[LAK on r²SCAN geometries] a-InGaZnO4 cooled at a rate of 270 × 10¹² K/s, O atom (bonded to 3 In; 2.96 Å from the defect) at interstitial H (charge -1; as a hydroxyl; nearest metals In at 2.6 Å, In at 2.7 Å, Ga at 2.8 Å, In at 2.8 Å and In at 3.0 Å) (remark: such values missed their lab check; a learned potential made the glass; metals trap two of the electrons, and in HSE06 such forms are almost never as stable as charge +1; includes a lasting rearrangement of the glass): ¹⁷O quadrupole coupling constant (C_Q) = 4.80 MHz
[ωB97M-V//r²SCAN+rVV10] hydroxylated (101) surface of α-cristobalite SiO2, 4.9 OH nm⁻², all single silanols, reaction O-Hf(C5H5)(NMe2)2* + H → O-Hf(C5H5)(NMe2)* + HNMe2 (ligand's removal by a hydrogen atom; following O-H* + HfCp(NMe2)3 → O-Hf(C5H5)(NMe2)2* + HNMe2; the grafted Hf is bonded to one O of the surface), 1.63 nm² cell (remark: not checked against measurements; other bonds change too): ΔE‡_rev (adsorbed products) = 1.47 eV, overall reaction barrier, maximum energy rise from any state to a subsequent state, including product desorption = 1.19 eV
[r²SCAN with HSE06 band edges] ordered Ga0.125Al0.875N [Cm, monoclinic], Si substitutional on Al, an ordered alloy, on the 4b site with 4 N neighbours at a mean 1.89 Å, in the growth that favours it most, with chemical potentials relative to the elements of -1.24 eV for Si and -1.96 eV for Al (remark: not checked against measurements): formation energy at the VBM for charge state +1 = -2.74 eV, formation energy at the VBM for charge state -1 = 8.18 eV, formation energy with the Fermi level at midgap = -0.13 eV
[GGA-PBEsol] Si(001)-(2×1) surface covered with adsorbed hydrogen, band of the bend of GeH bonded to Ge and two Si (4 modes per cell) at the reacting site after the step H* + H* → H2(g) (with one atom from each of two neighbouring top atoms that aren't dimerised (GeH-H and GeH-H); each site atom also has an outer H), 2.4 nm² cell (remark: not checked against measurements; the product may have lower forms): infrared band strength per cell for out-of-plane polarisation = 0.1 km/mol